Computed values

In the lab, CrO2 (P42/mnm) shows a saturation moment per atom of 0.667 μB (tetragonal, low temperature). Within r²SCAN+U, rutile CrO2 is found to have a magnetic moment of 0.67 μB per atom. hexagonal Sc2H2S [#194] was studied in r²SCAN, where its magnetic moment equals 0.00 μB per atom. Within r²SCAN+rVV10, CsAsS2O8 [P1] is found to have a magnetic moment of 0.00 μB per atom. monoclinic RbSCN [#8] was studied in r²SCAN+rVV10, where its magnetic moment equals 0.00 μB per atom. Within r²SCAN, tetragonal Sc2TcPt [#123] (remark: the magnetic order is undecided) is found to have a magnetic moment of 0.08 μB per atom. Within r²SCAN+rVV10, trigonal Ag2PtBr6 [#149] is found to have a magnetic moment of 0.00 μB per atom. Within r²SCAN, tetragonal LiThSb [#139] is found to have a magnetic moment of 0.00 μB per atom. monoclinic Y2Ti3O9 [#9] was studied in r²SCAN, where its magnetic moment equals 0.00 μB per atom. monoclinic ZrSeS2 [#6] was studied in r²SCAN+rVV10, where its magnetic moment equals 0.00 μB per atom. rhombohedral KAsF6 [#148] was studied in r²SCAN+rVV10, where its magnetic moment equals 0.00 μB per atom. Within r²SCAN, tetragonal Ba2NiPtN2 [#136] is found to have a magnetic moment of 0.00 μB per atom. Within PBEsol, monoclinic Ti4CNF4 [#10] is found to have a magnetic moment of 0.00 μB per atom.